First-principles data

At the DFT-r2SCAN level, SbFeO3 (space group R3m) (+1.5% uniaxial strain along [0001]) shows a total magnetic moment per atom of 0.00 μB per atom.